* V_O near the Al2O3/In0.5Ga0.5As(110) interface, 2.5 Å into the amorphous Al2O3 from interface 2, the lower (110) face of In0.5Ga0.5As against Al2O3, at a site bonded to 3 Al: HISS (remark: one site in one model; one charge is only metastable; not converged with the cell's size; the same calculation in HSE06 missed its lab check) +1/0 CTL relative to the In0.5Ga0.5As VBM -0.48 eV